Calculated properties

crystal, space group, system, theory, remark, work function [eV]
hexagonal SnPtU, P-62m, "(10-10) facet, 6.3 Å thin film", DFT (PBEsol), -, 3.4
tetragonal Ni4PdSc5, P4/mmm, "(1 1 0) facet, 8.9 Å thin film", HSE06 hybrid DFT, -, 3.5
cubic InZnBa2, Fm-3m, "(1 1 0) facet, 8.7 Å thin film", AM05, -, 1.7
PdCo3, -, "(0001)-oriented film, thickness: approx. 8 Å", TM, -, 5.0
Pd7Cu5, C2/m, "(100) surface, 3.6 Å film", vdW-DF-cx, -, 4.7
NiBi2O6, P42/mnm, "(001) surface, 4.9 Å film", SOGGA, -, 5.1
tetragonal Sn2Pd4La, P42/mnm, "(0 0 1) facet, 6.3 Å thin film", rev-vdW-DF2, -, 3.9
MoCr8, -, "(101) film, about 8 Å thick ({310} on the underlying cubic axes)", HSE06 hybrid DFT, -, 4.1
orthorhombic IrZrP, Pnma, "(1 0 0) facet, 16.2 Å thin film", vdW-DF-cx, -, 4.6
trigonal ZrHfCN, P3m1, "(11-20) facet, 4.8 Å thin film", AM05, -, 2.7
CaCu2Al2, I4/mmm, "(100) surface, 8.3 Å film", HISS, -, 3.8
orthorhombic PdV4, Fmmm, "(1 0 0) facet, 6.1 Å thin film", DFT (PBEsol), -, 4.0
tetragonal CuAuNi2, P4mm, "(1 1 0) facet, 7.7 Å thin film", HSE06 hybrid DFT, doubtful, 4.4
orthorhombic Ti2BN, Cmcm, "(0 0 1) facet, 6.0 Å thin film", HISS, -, 3.5
MgLaNi2P2, P-3m1, "(11-20) surface, 4.0 Å film", DFT-LDA, -, 3.7
Ta3CSe3, -, "point defect V_C^{0} in a sheet, 28-atom supercell", r2SCAN+D3(BJ), -, 4.9
tetragonal AlPt2Hf2Sb, I-42d, "(1 1 0) facet, 8.8 Å thin film", DFT (PBEsol), -, 4.1
rhombohedral Ga2In2PSb3, R-3m, "(11-20) facet, 7.9 Å thin film", r2SCAN meta-GGA, -, 4.6
SnTiNb2S8, C2, "sheet, 1 layer", DFT-LDA, -, 5.6
cubic UGe3, Pm-3m, "(1 1 1) facet, 7.2 Å thin film", DFT (PBEsol), -, 4.0
hexagonal AlAg5, P-62m, "(10-10) facet, 17.1 Å thin film", HSE06 hybrid DFT, -, 4.0
rhombohedral AlZnCuCa, R3m, "(11-20) facet, 8.5 Å thin film", r2SCAN meta-GGA, -, 4.0
O3-CoNaO2, -, "(11-20) facet, 5.8 Å thin film", DFT (PBEsol), doubtful, 3.4
Ca2Pd2In3, -, "(110) film, about 8 Å thick (on the ordered crystal's own axes), with Sr for the outermost Ca", r2SCAN meta-GGA, -, 2.7